Calculated properties

formula & symmetry & system & method & remark & result \\
\hline
SiC (silicon carbide) & P3m1 & +1.5% uniaxial deformation along [11-20] & DFT-r2SCAN & - & strain energy Es 3.507 meV atom⁻¹; axial stress under uniaxial loading (tensile positive) 7.175 GPa \\
MgAgAs-type TiPtGe & - & +3% biaxial strain parallel to (110), zero out-of-plane strain & DFT-r2SCAN & - & strain energy Es 34.38 meV atom⁻¹; mean in-plane stress (negative in compression) 9.953 GPa \\
BaAg2SiSe3S & Cm & - & DFT-HSE06 & - & ΔEf -0.95 eV atom⁻¹ \\
Ni4InSb & C2/m & at the lattice parameters of Ni4AgSb & DFT-r2SCAN & - & density of electronic states g(E) within roughly 0.2 eV on either side of the Fermi level 0.622 states/eV per atom \\
Hg2Zn3S2Se3 & R3m & - & SOGGA & - & ΔEf -0.44 eV atom⁻¹ \\
Ti6O & Cmmm & - & revTPSS & - & ΔEf -0.83 eV atom⁻¹ \\
LuTiN2 & R-3m & at the lattice parameters of YTiN2 & DFT-PBEsol & without LO-TO splitting & ω_max(Γ) 569 1/cm \\
Sr3Al2As3P & C2 & -2.4% uniaxial strain along [100] & DFT-HSE06 & - & min. optical phonon freq. at Γ (imag. as negative) 57.14 1/cm \\
Ag2FeInO4 & C2/m & - & DFT-PBEsol & - & Γ-point frequency of the computational cell's topmost phonon branch 636.6 1/cm; maximum local spin moment 3.688 μB \\
CsCdTlF4 & I4mm & on the lattice of CsMgTlF4 & WC & - & calculated smallest valence-to-conduction band gap at the same k-point 3.952 eV \\
L12 TiPd3 & - & - & DFT (LDA) & - & density of electronic states g(E) within roughly 0.4 eV on either side of the Fermi level 0.937 states/eV per atom \\
BaLuO6Br & P312 & - & DFT-r2SCAN & without LO-TO splitting & ω_max(Γ) 633 1/cm \\